Calculated properties

## (001)-oriented IrNb surface (No. 11), 9.8 Å thick film
r2SCAN results
work function: 3.99 eV

## Mn5Fe2 (C2/c), (001) surface, 6.2 Å film
PBEsol results
remark: doubtful
work function: 4.25 eV